Computed values

formula, space group, case, method, remark, average electron effective mass [m0]
AlSiGeTaO8, I-4m2, -0.5% biaxial strain in the (001) plane, GLLB-SC, -, 1.22
Mg3Cd2Zn3S8, "Cmm2, no. 35", -, DFT-r2SCAN, -, 0.22
BiSbSe3, "Cc, no. 9", -, DFT-PBE, -, 0.24
YTaO4, "Cmmm, no. 65", -, DFT (LDA), doubtful, 0.86
2H-CuInO2, P63/mmc, -, DFT-PBEsol, -, 0.51
K6InAuS4, "R-3, no. 148", -, DFT-PBE, -, 1.58
Sn3Si5, C2/c, -, DFT-PBE, doubtful, 0.15
Mg2GeSiN4, "Pc, no. 7", +1.5% uniaxial strain along [010], revPBE+D3, -, 0.29
Zr2TiSiO8, "Cmmm, no. 65", -1% uniaxial strain along [100], DFT-PBE, doubtful, 1.65
In9Ga3Se6TeS5, "P31m, no. 157", "-3% biaxial strain in the (0001) plane, other dimensions held", PBE+D3(BJ), -, 0.13
Cs2PdF6, "Fm-3m, no. 225", -1% uniaxial strain along [111], DFT-r2SCAN, -, 3.25
NaCuH2Te2, "Pccm, no. 49", -, WC, doubtful, 0.47
MoSeTe, "P6_3mc, no. 186", -, DFT (LDA), -, 0.49
K3GaP2, C2/c, -, DFT-PBE, -, 0.34
BiSbTe3, Cc, -, DFT-PBE, doubtful: the gap is so narrow that the bands may be inverted, 0.32
InB2N3, "Fmm2, no. 42", -, rev-vdW-DF2, -, 0.41